First-principles data

O_i point defect near the interface of a-La2O3 on a-SiO2, 4.4 Å into the amorphous La2O3 from interface 1, bonded to 2 La + 1 Si at charge +2, bonded to 2 La + 1 Si at charge -2 / HSE06 hybrid DFT (remark: one site in one model; a metastable level; includes a wider rearrangement of the stack; the defect moves or rebonds away from this site; not converged with the cell's size; its depth differs with its charge; this method missed its lab check; includes rebonding) / vertical level above valence band of amorphous La2O3 (charge +1 to 0): 2.79 eV / relaxation energy after the vertical transition (charge +1 to 0): 2.07 eV / mass-weighted displacement ΔQ between the charge states (+1/0): 25.1 amu^½ Å
an O vacancy near the interface of amorphous La2O3 on amorphous HfO2, 3.2 Å into the amorphous HfO2 from interface 2, at a site bonded to 3 Hf / HSE06 hybrid DFT (remark: one site in one model; a metastable level; not converged with the cell's size; a lower structure may be missing; this method missed its lab check; includes rebonding) / vertical level above valence band of amorphous La2O3 (charge +1 to +2): 1.91 eV / relaxation energy after the vertical transition (charge +1 to +2): 1.57 eV / mass-weighted displacement ΔQ between the charge states (+2/+1): 11.2 amu^½ Å